DFT results

crystal & space group & case & method & result \\
\hline
orthorhombic Nd₂S₃ & - & - & r2SCAN & shear modulus 39 GPa; Young's modulus 100 GPa \\
LuNiBC & P4/nmm & (001) surface, no spin & r2SCAN & surface energy 1.7 J/m2 \\
Fe₃Co₇ & No. 123 & - & r2SCAN & formation energy -0.1 eV/atom \\
Ti₄SnSb & No. 187 & - & r2SCAN & formation energy -0.4 eV/atom \\